HSE06 on r2SCAN geometries predicts that an O atom (bonded to 2 In and 1 Zn at 1.94 to 2.31 Å) in amorphous In-Zn oxide (In:Zn = 2:1) (defect-free, quenched sample 3) (remark: such values missed their lab check; a learned potential made the glass) has a nuclear quadrupole coupling constant C_Q of ¹⁷O of 5.17 MHz.